Calculated properties

Task: estimate the revPBE0 result for Zr3Pd4Sb4 in I-42m, No. 121.
Answer: calculated widest DOS gap near the Fermi level E_F 1.535 eV and calculated energy separation between the highest filled and lowest empty states 1.535 eV

Q: What does vdW-DF2 give for MnRhSb in F-43m?
A: The magnetic moment per atom is 1.06 μB per atom.
Experiment gives it a saturation moment per atom of 1.21 μB (C1_b half-Heusler).

Task: estimate the MACE-MPA-0 (machine-learned potential) result for RhCo3 in P6_3/mmc, No. 194.
Answer: arithmetic mean of the Voigt and Reuss shear moduli 90.03 GPa, aggregate Young's modulus Y (VRH) 235.0 GPa, elastic stiffness c11 323.8 GPa, elastic stiffness c12 151.5 GPa, elastic stiffness c13 116.8 GPa and elastic stiffness c33 392.9 GPa

Q: What does PBEsol give for a Ta8Zn(110) slab in I4/mmm, No. 139 (13.6 Å slab)?
A: The work function Φ is 4.91 eV.

Task: estimate the PBEsol result for a (100)-oriented slab of K2CaBr4 (thickness t ≈ 12 Å (ordered-cell indices), I substitution at the outermost Br sites).
Answer: mean nearest-neighbour (NN) spacing 3.006 Å, distance between the outermost atomic planes 10.66 Å and nearest-neighbour distance from a substitution site to the rest of the slab 3.084 Å

Task: estimate the MACE-MPA-0 (machine-learned potential) result for Ni substituting for Zn in PdAgZnIn in F-43m (1 in 8).
Answer: substitution energy 0.52 eV

Q: What does LDA give for Ag substituting for Au (site 2 of 2) in Sc5ZrAu4 in P4/mmm (1 in 16) (remark: doubtful: it includes the strain energy of another functional's geometry)?
A: The substitution energy is 0.97 eV.

Task: estimate the r2SCAN result for the (10-10) surface of CePtIn in P-62m (13.0 Å film).
Answer: DOS within ~0.2 eV of E_F 2.174 states/eV per atom

Q: What does GFN1-xTB (tight binding) give for Ge3Si5 in I-42m?
A: The calculated widest DOS gap near the Fermi level E_F is 0.228 eV and the calculated energy separation between the highest filled and lowest empty states is 0.228 eV.

Task: estimate the r2SCAN result for a neutral interstitial H atom (H(i)) in TiNb3C2N2 in R3m, No. 160 (32-atom supercell).
Answer: largest host-atom relaxation distance 0.143 Å

Task: estimate the PBEsol result for a N substitutional on C (N(C)) (6-fold site) in trichromium dicarbide in Cmcm, No. 63 (substituted fraction x = 1/12).
Answer: DOS within ~0.4 eV of E_F 0.758 states/eV per atom

Q: What does LDA give for a neutral vacant S site (Va(S)) (site 1 of 2) in a sheet of Sn2S3Te (36-atom supercell, referenced to the pure elements) (remark: doubtful: it includes the strain energy of another functional's geometry)?
A: The formation energy is 1.46 eV.

Q: What does PBEsol give for a Cd substitutional on In (Cd(In)) in InAl5P3Sb3 in P3m1, No. 156 (substituted fraction x = 1/4)?
A: The substitution energy is -0.07 eV.

Q: What does OFR2 give for Mo2WPt6Cu2Ni in Amm2, No. 38?
A: The DOS within ~0.4 eV of E_F is 0.825 states/eV per atom.

Q: What does mBEEF give for a Ru substitutional on Si (Ru(Si)) in tribarium silicate in I4/mcm, No. 140 (substituted fraction x = 1/4)?
A: The total spin magnetic moment of the cell is 2.001 Bohr magnetons and the maximum atom-resolved spin moment is 1.287 Bohr magnetons.

Q: What does WC give for a (001)-oriented slab of Sc6Ag5Sn (thickness ≈ 7 Å, indexed as {110} in the underlying cubic cell, Cu substituted for the outermost Ag) (remark: doubtful)?
A: The DOS within ~0.2 eV of E_F is 1.255 states/eV per atom.

Q: What does r2SCAN give for neutral antisite Te on the In sublattice (Te(In)) in a sheet of AuInTe2 (32-atom supercell, referenced to the pure elements)?
A: The formation energy is 2.55 eV.

Q: What does rVV10 give for a two-dimensional (2D) nanosheet of YClBr2 in C2/m, No. 12 (5 ML)?
A: The electron affinity (EA) is 3.80 eV.

Q: What does r2SCAN give for a neutral vacant Co site (Va(Co)) in CoAgCu4 in P4mm, No. 99 (54-atom supercell)?
A: The mean outward NN displacement Δr around the defect is -0.036 Å and the largest host-atom relaxation distance is 0.067 Å.

Q: What does PBEsol give for a Ca2MgPd2(100) slab in Immm, No. 71 (10.8 Å slab)?
A: The γ_surf is 1.01 J m-2.

Q: What does HSE06 give for a S substitutional on As (S(As)) (site 3 of 5) in In4Al4As5Sb3 in Cm, No. 8 (substituted fraction x = 1/10) (remark: doubtful: it includes the strain energy of another functional's geometry)?
A: The substitution energy is 0.31 eV.

Q: What does PBEsol give for a neutral interstitial H atom (H(i)) in Ca6ZrSe8 in Fm-3m, No. 225 (30-atom supercell, referenced to the pure elements)?
A: The formation energy is 1.52 eV.

Q: What does r2SCAN give for a Pd substitutional on Ni (Pd(Ni)) in Ir2NiCu2Al3 in Cmm2, No. 35 (substituted fraction x = 1/4)?
A: The cell length a is 5.243 Å, the cell parameter along the b axis is 7.572 Å, the length of lattice vector c is 5.272 Å, the average distance from the impurity site to the 12 nearest atoms is 2.686 Å and the relative change in mean atomic volume is 1.124 %.

Q: What does HSE06 give for a LiTlSe2(110) slab in I-42d, No. 122 (8.4 Å slab)?
A: The mean nearest-neighbour (NN) spacing is 2.531 Å, the height difference between the highest and lowest nuclei in the film is 6.937 Å and the separation of the closest pair of atoms is 2.475 Å.